{"formula": "polar orthorhombic (Pca21) ZrO2 with Sr on 3.12% of the cation sites and compensating vacancies on 1.56% of the O sites", "case": "(001) film at -2% biaxial strain, one quasi-random Zr31SrO63 cell, uniform polarization reversal through the tetragonal structure", "xc": "r²SCAN+rVV10", "volume per cation at the transition state [Å^3]": 33.26, "calculated E_gap (at the transition state) [eV]": 4.16}
{"formula": "O vacancy with 2 added H atoms near the amorphous Al₂O₃/amorphous InGa₃Zn₂O₈ interface", "case": "1.1 Å into the a-InGa₃Zn₂O₈ from interface 1", "xc": "DFT-HSE06", "remark": "one site in one model; the glass itself may hold the carrier; the passivant doesn't stay bonded at the defect; includes a wider rearrangement of the stack; this method missed its lab check", "+4/+2 CTL referenced to the VBM of amorphous InGa₃Zn₂O₈ [eV]": 2.39}